| Compound | Symmetry | System | Theory | Remark | Result | experiment |
|---|---|---|---|---|---|---|
| β-Si3N4 | P63/m | C on Si's site next to interstitial H, net spin 0 μB at charge -1 and 1 μB at charge -2 | HISS | it has rearranged away from the named sites; one charge is never the lowest (negative U); this method missed its lab check | transition level above valence band (-1/-2) 5.33 eV; transition level below conduction band (-1/-2) 1.30 eV | - |
| single Tl atom inserted into an amorphous SiCN:H network with 39 at.% H | - | ensemble mean over amorphous models, lowest-energy site in each | r2SCAN meta-GGA | not checked against measurements; the glass is a bond-switching model | transition level above valence band (+1/0) 2.34 eV | - |
| rutile tin dioxide | - | P dopant on a Sn site | HSE06 + a hydrogenic model with r2SCAN's band mass | the host's gap may be too narrow; this method missed its lab check | transition level above valence band (+1/0) 2.84 eV; transition level below conduction band (+1/0) 0.03 eV | - |
| 2H-WSe2 | P63/mmc | interstitial C | G₀W₀@r2SCAN + r2SCAN+rVV10 relaxation energies | a lower state may be missing; a charge may not be stable; not converged with the cell's size; not checked against measurements | transition level above valence band (+1/0) -0.07 eV | - |
| nitrogen substituting for oxygen in amorphous Ga2O3 | - | at the position of a host O atom formerly bound to Ga (1.81 Å), Ga (1.89 Å) and Ga (1.90 Å) | HSE06 hybrid DFT | a learned potential made the glass; not checked against measurements, and a related check on crystals missed; one site in one model | transition level above valence band (+1/-1) 2.30 eV | - |
| monoclinic zirconia | - | As dopant on a Zr site | r2SCAN with HSE06 band edges | the host's gap may be too narrow; this method missed its lab check | transition level above valence band (+1/-1) 2.32 eV; transition level below conduction band (+1/-1) 2.89 eV | - |
| zirconium silicate | I41/amd | As dopant on a Si site | G₀W₀@r2SCAN + r2SCAN relaxation energies | the host's gap may be too narrow; a doubtful quasiparticle; not converged with the cell's size; not checked against measurements | transition level above valence band (+1/-1) 4.77 eV | - |
| Ti adsorbed on free-standing monolayer 1T-HfS2 | - | - | rev-vdW-DF2 | depends on the cell's size; such values missed their lab check | transition level above valence band (0/-1) 1.17 eV; transition level below conduction band (0/-1) 0.05 eV; transition level relative to the vacuum level (0/-1) -5.35 eV | - |
| an adatom of K on free-standing monolayer 2H-MoS2 | - | - | dielectric-dependent range-separated hybrid r2SCAN | a shallow level, mostly set by the cell's size; depends on the cell's size; such values missed their lab check | transition level above valence band (+1/0) 2.06 eV; transition level below conduction band (+1/0) 0.70 eV; transition level relative to the vacuum level (+1/0) -4.60 eV | - |
| monoclinic hafnium oxide | P21/c | P in an interstitial position | r2SCAN with HSE06 band edges | a lower state may be missing; the host's gap may be too narrow | transition level above valence band (+3/+1) 3.52 eV; transition level below conduction band (+3/+1) 2.17 eV; transition level above valence band (+1/-1) 4.07 eV; transition level below conduction band (+1/-1) 1.61 eV; transition level above valence band (-1/-3) 4.38 eV; transition level below conduction band (-1/-3) 1.31 eV | - |
| rhenium atom replacing zirconium in a free-standing 1T-ZrS2 monolayer | - | - | HSE06 hybrid DFT | the defect holds the carrier little better than the perfect sheet does; such values missed their lab check | transition level above valence band (+2/+1) 0.00 eV; transition level below conduction band (+2/+1) 2.05 eV; transition level relative to the vacuum level (+2/+1) -7.11 eV | - |
| zinc blende indium phosphide | F-43m | Rh dopant on an In site | DD-RSH-CAM | less sure for a partly filled d or f shell; a charge may not be stable | transition level above valence band (+2/+1) 0.11 eV; transition level below conduction band (+2/+1) 1.35 eV; transition level above valence band (+1/0) 0.61 eV; transition level below conduction band (+1/0) 0.84 eV; transition level above valence band (0/-1) 0.72 eV; transition level below conduction band (0/-1) 0.73 eV | InP (F-43m): defect level above the valence band 0.73 eV (for Rh, single acceptor, substitutional on cation site, hole trap, approximate, deep level transient spectroscopy) |
| Y adsorbed on free-standing monolayer 1T-SnS2 | - | - | r2SCAN+rVV10 | a shallow level, mostly set by the cell's size; depends on the cell's size; such values missed their lab check | transition level above valence band (+1/0) 1.57 eV; transition level below conduction band (+1/0) 0.38 eV; transition level relative to the vacuum level (+1/0) -5.54 eV | - |
| diamond cubic silicon | - | Fe–H defect pair (Fe_i–H_i), net magnetization 3 μB (q = +2), 2 μB (q = +1), metastable geometry for q = +2 | DD-r2SCAN | one charge would lose its carrier to a band | transition level above valence band (+2/+1) -0.07 eV; transition level below conduction band (+2/+1) 1.22 eV | - |
| alpha-quartz SiO2 | P3221 | Hf on Si's site next to interstitial H, net spin 1 μB at charge 0 and 0 μB at charge -1, in a metastable form at charge 0 | DD-r2SCAN | one charge is never the lowest (negative U) | transition level above valence band (0/-1) 5.82 eV; transition level below conduction band (0/-1) 4.76 eV | - |
| zinc blende ZnSe | F-43m | As dopant on a Se site | DD-RSH-CAM | a lower state may be missing; this method missed its lab check | transition level above valence band (+1/0) 0.33 eV; transition level below conduction band (+1/0) 2.76 eV; transition level above valence band (0/-1) 0.93 eV; transition level below conduction band (0/-1) 2.15 eV | ZnSe (F-43m): defect level above the valence band 110 meV, or 0.11 eV (for As, acceptor), defect level above the valence band 0.7 eV (for As, acceptor, on Se site) |
| beta-silicon carbide | - | La dopant on a Si site | HSE06 hybrid DFT | less sure for a partly filled d or f shell; not checked against measurements | transition level above valence band (+1/0) 0.70 eV; transition level below conduction band (+1/0) 1.53 eV; transition level above valence band (0/-1) 1.32 eV; transition level below conduction band (0/-1) 0.91 eV | - |
| tetragonal PbTiO3 | P4mm | interstitial Mg | r2SCAN with HSE06 band edges + a polaron self-interaction correction | a lower state may be missing; the host's gap is unsure | transition level above valence band (+2/+1) 2.83 eV; transition level below conduction band (+2/+1) 0.22 eV | - |
| bixbyite indium oxide | Ia-3 | C–F defect pair (C_O–F_O), ground-state configuration in each charge state | HSE06 hybrid DFT | the pair may not be bound; its two charges lie on unlike sites or axes; not checked against measurements | transition level above valence band (+3/+1) 2.39 eV; pressure coefficient of the transition level's height above the valence band (+3/+1) -27 meV/GPa; pressure coefficient of the transition level's depth below the conduction band (+3/+1) 64 meV/GPa | - |
| zinc blende aluminum phosphide | - | N in an interstitial position | HSE06 hybrid DFT | a lower state may be missing; this method missed its lab check | transition level above valence band (0/-1) 1.61 eV; transition level below conduction band (0/-1) 0.67 eV | - |
| Ru atom dissolved interstitially in amorphous Hf2Si2O5N2 | - | ensemble mean over amorphous models, lowest-energy site in each | DD-PBE0 on r2SCAN geometries | not checked against measurements; a learned potential made the glass | transition level above valence band (+4/+3) 0.90 eV; transition level above valence band (+3/+2) 1.62 eV; transition level above valence band (+2/+1) 2.60 eV; transition level above valence band (+1/0) 2.98 eV; transition level above valence band (0/-1) 3.55 eV | - |
| alpha-Al2O3 | R-3c | interstitial As | DD-RSH-CAM | a lower state may be missing; the guest may have taken a host atom's site; the host's gap may be too wide; this method missed its lab check | transition level above valence band (-1/-3) 7.17 eV; transition level below conduction band (-1/-3) 2.81 eV | - |
| a vacancy of Mo beside a vacancy of Te in free-standing monolayer 2H-MoTe2 | - | - | r2SCAN+rVV10 + spin-orbit coupling | such values missed their lab check | transition level above valence band (+1/0) -0.07 eV; transition level below conduction band (+1/0) 1.10 eV; transition level relative to the vacuum level (+1/0) -5.01 eV; transition level above valence band (0/-1) 0.51 eV; transition level below conduction band (0/-1) 0.52 eV; transition level relative to the vacuum level (0/-1) -4.43 eV | - |
| beta-molybdenum disilicide | P6222 | As in an interstitial position | HSE06 + a hydrogenic model with r2SCAN's band mass | an unsure finite-size correction; a lower state may be missing; this method missed its lab check | transition level above valence band (0/-1) 0.00 eV; transition level below conduction band (0/-1) 0.54 eV | - |
| CuAu-ordered Ga0.5Al0.5As | - | Mg dopant on a Ga site, ordered alloy | DD-RSH-CAM + a hydrogenic model with r2SCAN's band mass | this method missed its lab check | transition level above valence band (0/-1) 0.04 eV; transition level below conduction band (0/-1) 1.99 eV | - |
| S-adatom defect on free-standing monolayer GeS in the puckered phase | - | - | r2SCAN+rVV10 | the same atoms are lower as another defect; such values missed their lab check | transition level above valence band (-1/-2) 2.38 eV; transition level below conduction band (-1/-2) -0.40 eV; transition level relative to the vacuum level (-1/-2) -2.96 eV | - |
| wurtzite aluminum nitride | P63mc | Tc dopant on an Al site, ground-state configuration in each charge state | r2SCAN meta-GGA | not checked against measurements | transition level above valence band (+2/+1) 1.50 eV; pressure coefficient of the transition level's height above the valence band (+2/+1) -5 meV/GPa; pressure coefficient of the transition level's depth below the conduction band (+2/+1) 47 meV/GPa | - |
| α-quartz GeO2 | P3121 | Ru on Ge's site | DD-RSH-CAM | not converged with the cell's size; less sure for a partly filled d or f shell; a charge may not be stable; the carriers may be the host's own; the host's gap may be too wide | transition level above valence band (+4/+3) 0.23 eV; transition level below conduction band (+4/+3) 8.44 eV | - |
| rutile magnesium fluoride | - | W dopant on a Mg site | r2SCAN with HSE06 band edges | spin-orbit coupling matters here, and is left out; less sure for a partly filled d or f shell; the host's gap may be too narrow | transition level above valence band (+1/0) 7.63 eV; transition level below conduction band (+1/0) 1.84 eV | - |
| rhombohedral germanium telluride | - | In dopant on a Ge site | HSE06 hybrid DFT | spin-orbit coupling matters here, and is left out; may be too deep; this method missed its lab check | transition level above valence band (0/-1) 0.18 eV; transition level below conduction band (0/-1) 0.55 eV | - |
| Sb_Sn defect in a free-standing SnO monolayer | - | - | HSE06 hybrid DFT | such values missed their lab check | transition level above valence band (+1/-1) 2.55 eV; transition level below conduction band (+1/-1) 1.45 eV; transition level relative to the vacuum level (+1/-1) -3.55 eV | - |
| cubic diamond (carbon) | - | N–N defect pair (N_C–N_C), ground-state configuration in each charge state | r2SCAN meta-GGA | - | transition level above valence band (+1/0) 0.87 eV; pressure coefficient of the transition level's height above the valence band (+1/0) 2 meV/GPa; pressure coefficient of the transition level's depth below the conduction band (+1/0) 3 meV/GPa | - |